Computed values

## Al₅Be₃B₄ (P4̄3m), spin-orbit: if heavy
anisotropic Eliashberg theory in r²SCAN results
superconducting transition temperature from anisotropic Eliashberg theory in r2SCAN, including any correction for spin-orbit coupling: 0.1 K

## Al₂MgSi₄C₆ (P3̄m1)
r²SCAN results
elastic shear modulus: 150 GPa
Young's modulus E: 355 GPa